magnesium- and silicon-codoped wurtzite Al0.67Sc0.33N, with 2.08% and 2.08% of cation sites occupied, respectively, fully relaxed, single Al30Sc16SiMgN48 SQS, single domain; r2SCAN+rVV10 (remark: not checked against measurements); 33 component of the piezoelectric stress tensor e 2.51 C/m2; 31 component of the piezoelectric stress tensor e -0.73 C/m2; 15 component of the piezoelectric stress tensor e -0.25 C/m2; e31,f -2.33 C/m2
HfO2 in the polar orthorhombic Pca2_1 structure with N substituted on 1.56% and H on 1.56% of the anion sites, cell and ions relaxed to zero stress, Hf32O62NH cell, single-domain state, 1 along the long axis, 3 along P measured from the fluorite phase; r2SCAN (remark: not checked against measurements); 33 component of the piezoelectric stress tensor e -1.08 C/m2; 31 component of the piezoelectric stress tensor e -1.73 C/m2; 32 component of the piezoelectric stress tensor e -1.42 C/m2; 15 component of the piezoelectric stress tensor e -0.28 C/m2; 24 component of the piezoelectric stress tensor e 0.59 C/m2
polar orthorhombic Hf0.5Zr0.5O2 (space group Pca2_1) with 3.12% of the cations replaced by Y and 1.56% of the anions replaced by F, zero stress, single Zr16Hf15YO63F SQS, single domain, axis 1 ∥ long axis, axis 3 ∥ P (fluorite reference); r2SCAN+rVV10 (remark: not checked against measurements); 33 component of the piezoelectric stress tensor e -1.50 C/m2; 31 component of the piezoelectric stress tensor e -1.57 C/m2; 32 component of the piezoelectric stress tensor e -1.63 C/m2; 15 component of the piezoelectric stress tensor e -0.24 C/m2; 24 component of the piezoelectric stress tensor e 0.67 C/m2
polar orthorhombic (Pca21) Hf0.75Zr0.25O2 with Ca on 3.12% of the cation sites and compensating vacancies on 1.56% of the O sites, stress-free, one quasi-random Hf23Zr8CaO63 cell, single domain, axis 1 the long one and 3 along the polarization as counted from fluorite; LDA (remark: not checked against measurements); 33 component of the piezoelectric stress tensor e -1.44 C/m2; 31 component of the piezoelectric stress tensor e -0.97 C/m2; 32 component of the piezoelectric stress tensor e -1.43 C/m2; 15 component of the piezoelectric stress tensor e -0.12 C/m2; 24 component of the piezoelectric stress tensor e 0.69 C/m2
Al,V-codoped polar orthorhombic HfO2 (Pca2₁) with 9.38% Al and 9.38% V on the cation sites, zero stress, single Hf26Al3V3O64 SQS, single domain, axis 1 ∥ long axis, axis 3 ∥ P (fluorite reference); LDA (remark: not checked against measurements; functionals disagree widely); 33 component of the piezoelectric stress tensor e -1.50 C/m2
Si,Ce-codoped polar orthorhombic HfO2 (Pca2₁) with 3.12% Si and 3.12% Ce on the cation sites, zero stress, single Hf30SiCeO64 SQS, single domain, axis 1 ∥ long axis, axis 3 ∥ P (fluorite reference); r2SCAN+rVV10 (remark: not checked against measurements); 33 component of the piezoelectric stress tensor e -1.56 C/m2; 31 component of the piezoelectric stress tensor e -1.92 C/m2; 32 component of the piezoelectric stress tensor e -1.51 C/m2; 15 component of the piezoelectric stress tensor e -0.34 C/m2; 24 component of the piezoelectric stress tensor e 0.73 C/m2
polar orthorhombic HfO2 (space group 29) with cation-site Mg at 6.25% and compensating O vacancies on 3.12% of the O sublattice, (001) film, -2% biaxial strain, Hf30Mg2O62 SQS cell, single domain, axis 1 = long axis, axis 3 ∥ P (fluorite reference); r2SCAN (remark: not checked against measurements); 33 component of the piezoelectric stress tensor e -0.09 C/m2; 31 component of the piezoelectric stress tensor e -0.09 C/m2; 32 component of the piezoelectric stress tensor e -1.13 C/m2; 15 component of the piezoelectric stress tensor e 0.22 C/m2; 24 component of the piezoelectric stress tensor e 0.88 C/m2
w-Zn0.67Mg0.33O with 4.17% Se on the anion sublattice, fully relaxed, single Zn32Mg16O46Se2 SQS, single domain; r2SCAN+rVV10 (remark: not checked against measurements); 33 component of the piezoelectric stress tensor e 1.50 C/m2; 31 component of the piezoelectric stress tensor e -0.63 C/m2; 15 component of the piezoelectric stress tensor e -0.47 C/m2; e31,f -1.46 C/m2
polar orthorhombic Hf0.5Zr0.5O2 (space group Pca2_1) with 6.25% of the cations replaced by Y and 3.12% of the anions replaced by Cl, zero stress, single Hf15Zr15Y2O62Cl2 SQS, single domain, axis 1 ∥ long axis, axis 3 ∥ P (fluorite reference); r2SCAN+rVV10 (remark: not checked against measurements); 33 component of the piezoelectric stress tensor e -1.62 C/m2; 31 component of the piezoelectric stress tensor e -1.60 C/m2; 32 component of the piezoelectric stress tensor e -1.73 C/m2; 15 component of the piezoelectric stress tensor e -0.23 C/m2; 24 component of the piezoelectric stress tensor e 0.58 C/m2
ZrO2 in the polar orthorhombic Pca2_1 structure with N substituted on 3.12% and Cl on 3.12% of the anion sites, cell and ions relaxed to zero stress, Zr32O60N2Cl2 cell, single-domain state, 1 along the long axis, 3 along P measured from the fluorite phase; HSE06 (remark: not checked against measurements); 33 component of the piezoelectric stress tensor e -1.42 C/m2; 31 component of the piezoelectric stress tensor e -2.21 C/m2; 32 component of the piezoelectric stress tensor e -1.94 C/m2; 15 component of the piezoelectric stress tensor e -0.40 C/m2; 24 component of the piezoelectric stress tensor e 0.54 C/m2
Ca,W-codoped polar orthorhombic Hf0.5Zr0.5O2 (Pca2₁) with 3.12% Ca and 3.12% W on the cation sites, zero stress, single Hf15Zr15CaWO64 SQS, single domain, axis 1 ∥ long axis, axis 3 ∥ P (fluorite reference); r2SCAN+rVV10 (remark: not checked against measurements); 33 component of the piezoelectric stress tensor e -1.60 C/m2; 31 component of the piezoelectric stress tensor e -2.00 C/m2; 32 component of the piezoelectric stress tensor e -1.71 C/m2; 15 component of the piezoelectric stress tensor e -0.29 C/m2; 24 component of the piezoelectric stress tensor e 0.67 C/m2
polar orthorhombic (Pca21) ZrO2 with V on 3.12% of the cation sites and N on 1.56% of the anion sites, stress-free, one quasi-random Zr31VO63N cell, single domain, axis 1 the long one and 3 along the polarization as counted from fluorite; r2SCAN (remark: not checked against measurements; functionals disagree widely); 33 component of the piezoelectric stress tensor e -1.54 C/m2
wurtzite ZnO doped with In (8.33% of cation sites), charge-compensated by cation vacancies (4.17% of cation sites), fully relaxed, single Zn42In4O48 SQS, single domain; r2SCAN (remark: not checked against measurements); 33 component of the piezoelectric stress tensor e 2.15 C/m2; 31 component of the piezoelectric stress tensor e -0.49 C/m2; 15 component of the piezoelectric stress tensor e -0.43 C/m2; e31,f -1.85 C/m2
polar orthorhombic Hf0.25Zr0.75O2 (space group 29) with cation-site Gd at 6.25% and compensating O vacancies on 1.56% of the O sublattice, zero stress, single Zr23Hf7Gd2O63 SQS, single domain, axis 1 ∥ long axis, axis 3 ∥ P (fluorite reference); HSE06 (remark: not checked against measurements); 33 component of the piezoelectric stress tensor e -1.29 C/m2; 31 component of the piezoelectric stress tensor e -1.69 C/m2; 32 component of the piezoelectric stress tensor e -1.63 C/m2; 15 component of the piezoelectric stress tensor e -0.28 C/m2; 24 component of the piezoelectric stress tensor e 0.58 C/m2
Zn,W-codoped polar orthorhombic ZrO2 (Pca2₁) with 6.25% Zn and 6.25% W on the cation sites, zero stress, single Zr28Zn2W2O64 SQS, single domain, axis 1 ∥ long axis, axis 3 ∥ P (fluorite reference); r2SCAN+rVV10 (remark: not checked against measurements); 33 component of the piezoelectric stress tensor e -1.80 C/m2; 31 component of the piezoelectric stress tensor e -2.41 C/m2; 32 component of the piezoelectric stress tensor e -2.09 C/m2; 15 component of the piezoelectric stress tensor e -0.32 C/m2; 24 component of the piezoelectric stress tensor e 0.75 C/m2